NiAs-type cobalt monoantimonide in P63/mmc was studied in r2SCAN, where its vibrational free energy at 50 K equals 30 meV/atom, its vibrational free energy at 100 K equals 26 meV/atom, its vibrational free energy at 200 K equals 8 meV/atom, its vibrational free energy at 298 K equals -22 meV/atom, its vibrational free energy at 600 K equals -155 meV/atom and its vibrational free energy at 1000 K equals -392 meV/atom.